Simulation summary

compound, symmetry, case, method, remark, result
4H-silicon carbide, -, "Mo_Si, 2a (0, 0, 0), allowed μ_i giving the lowest defect ΔH_f", r2SCAN with HSE06 band edges, -, defect formation energy of the +2 charge state for E_F at the valence band edge 1.38 eV; defect formation energy of the +1 charge state for E_F at the valence band edge 2.19 eV; defect formation energy of the 0 charge state for E_F at the valence band edge 3.56 eV; defect formation energy of the -1 charge state for E_F at the valence band edge 6.84 eV; defect formation energy of the -2 charge state for E_F at the valence band edge 10.57 eV
Pt1 Se1 Sn1, No. 29, "N_Se, at the chemical potential limit most favorable to the defect", r2SCAN with HSE06 band edges, -, defect formation energy of the +2 charge state for E_F at the valence band edge 5.09 eV; defect formation energy of the +1 charge state for E_F at the valence band edge 4.76 eV; defect formation energy of the 0 charge state for E_F at the valence band edge 4.30 eV; defect formation energy of the -1 charge state for E_F at the valence band edge 4.69 eV
Mg3 O6 W1, No. 148, "Mn_Mg, at the chemical potential limit most favorable to the defect", r2SCAN with HSE06 band edges, further charges may be stable, defect formation energy of the +2 charge state for E_F at the valence band edge -4.94 eV; defect formation energy of the +1 charge state for E_F at the valence band edge -2.77 eV; defect formation energy of the 0 charge state for E_F at the valence band edge -0.07 eV
Ag1 Al1 Se4 Zn2, No. 121, "H_i, at the chemical potential limit most favorable to the defect", r2SCAN with HSE06 band edges, -, defect formation energy of the +1 charge state for E_F at the valence band edge 0.57 eV; defect formation energy of the 0 charge state for E_F at the valence band edge 2.51 eV; defect formation energy of the -1 charge state for E_F at the valence band edge 3.62 eV
Bi3 Ga1 S6, No. 36, "Ga_Bi, Wyckoff position 8b at (0.19, 0.4, 0.07), most favourable chemical potential limit for the defect", r2SCAN+rVV10 with HSE06 band edges, -, defect formation energy of the +4 charge state for E_F at the valence band edge -2.98 eV; defect formation energy of the +3 charge state for E_F at the valence band edge -1.98 eV; defect formation energy of the +2 charge state for E_F at the valence band edge -1.81 eV; defect formation energy of the 0 charge state for E_F at the valence band edge 1.04 eV; defect formation energy of the -1 charge state for E_F at the valence band edge 2.96 eV; defect formation energy of the -2 charge state for E_F at the valence band edge 4.64 eV
AgMnO4, P21/c, "interstitial O, in equilibrium with the phases into which the crystal would decompose", r2SCAN with HSE06 band edges, -, defect formation energy of the +2 charge state for E_F at the valence band edge 1.80 eV; defect formation energy of the +1 charge state for E_F at the valence band edge 0.94 eV; defect formation energy of the 0 charge state for E_F at the valence band edge 1.54 eV; defect formation energy of the -1 charge state for E_F at the valence band edge 2.80 eV
cooperite (platinum(II) sulfide), -, "Pt_i, at the chemical potential limit most favorable to the defect", r2SCAN with HSE06 band edges, further charges may be stable, defect formation energy of the +2 charge state for E_F at the valence band edge 2.42 eV; defect formation energy of the +1 charge state for E_F at the valence band edge 2.88 eV; defect formation energy of the 0 charge state for E_F at the valence band edge 3.94 eV
wurtzite InN, P63mc, "Mg on In's site, in equilibrium with the phases into which the crystal would decompose", r2SCAN with HSE06 band edges, -, defect formation energy of the 0 charge state for E_F at the valence band edge 1.79 eV; defect formation energy of the -1 charge state for E_F at the valence band edge 1.83 eV